{"compound": "Co4SbAs3S4", "space_group": "P1, no. 1", "method": "GGA-PBEsol", "hole mass (harmonic mean over directions) [m_e]": 0.561, "shear modulus (Hill average) [GPa]": 110.1, "Young's modulus (Hill average) [GPa]": 266.3, "highest zone-centre vibration of the computed cell [cm⁻¹]": 400.6, "energy of mixing from CoAsS and CoSbS in the Pca21 structure [meV/atom]": 19.20, "Poisson's ratio (Hill average)": 0.209}
{"compound": "Na4BaP2", "space_group": "R-3m, no. 166", "method": "r2SCAN meta-GGA", "hole mass (harmonic mean over directions) [m_e]": 0.792}
{"compound": "SrZnOTe", "space_group": "P63mc", "method": "MS0", "hole mass (harmonic mean over directions) [m_e]": 0.318}
{"compound": "CuY3N2S2", "space_group": "P-4m2, no. 115", "method": "LAK", "hole mass (harmonic mean over directions) [m_e]": 1.205}
{"compound": "Sr3CaSO3", "space_group": "Amm2, no. 38", "method": "AM05", "hole mass (harmonic mean over directions) [m_e]": 0.748}
{"compound": "Cs2Na2OIBr", "space_group": "I4mm", "method": "r2SCAN+D3(BJ)-ATM", "remark": "doubtful", "hole mass (harmonic mean over directions) [m_e]": 2.127}
{"compound": "HfNb3Se6", "space_group": "R-3", "method": "r2SCAN meta-GGA", "hole mass (harmonic mean over directions) [m_e]": 3.521}
{"compound": "Cs2K2BeAs2", "space_group": "R-3m, no. 166", "method": "r2SCAN+D3(BJ)", "hole mass (harmonic mean over directions) [m_e]": 1.587}
{"compound": "MgGa2GeN4", "space_group": "I-42m, no. 121", "method": "WC", "hole mass (harmonic mean over directions) [m_e]": 0.482}
{"compound": "CsSr2F5", "space_group": "I4/mmm, no. 139", "method": "GGA-PBEsol", "remark": "doubtful", "hole mass (harmonic mean over directions) [m_e]": 3.439}
{"compound": "BaCu2HfS4", "space_group": "I222, no. 23", "method": "BLYP", "hole mass (harmonic mean over directions) [m_e]": 0.653}
{"compound": "YAuSe2", "space_group": "R-3m", "method": "r2SCAN meta-GGA", "hole mass (harmonic mean over directions) [m_e]": 0.428}
{"compound": "CsRb2As", "space_group": "Fm-3m", "method": "WC", "hole mass (harmonic mean over directions) [m_e]": 0.804}
{"compound": "Al2Ga2P2AsSb", "space_group": "Pmm2", "method": "DFT-LDA", "remark": "doubtful", "hole mass (harmonic mean over directions) [m_e]": 0.331}
{"compound": "RbMgInBr6", "space_group": "P312, no. 149", "method": "r2SCAN+D3(BJ)-ATM", "remark": "doubtful", "hole mass (harmonic mean over directions) [m_e]": 1.645}
{"compound": "B2NP", "space_group": "I-42d", "method": "GGA-PBEsol", "hole mass (harmonic mean over directions) [m_e]": 0.776, "shear modulus (Hill average) [GPa]": 225.2, "Young's modulus (Hill average) [GPa]": 516.3, "elastic constant C11 [GPa]": 494.3, "elastic constant C12 [GPa]": 117.1}